CH<sub>2</sub>CC* + O* -> CHCC* + OH* on W (110); RPBE//rev-vdW-DF2; activation energy relative to the separately adsorbed reactants 1.83 eV
the reaction Al(CH3)3Cl* + Cu* → Al(CH3)2Cl* + Cu(CH3)* on Cu(111); RPBE//rev-vdW-DF2 (remark: the saddle is only one stage's, and another may be higher; DFT didn't follow the whole path; the top lies below the separated reactants or products); activation energy relative to the separately adsorbed reactants -0.10 eV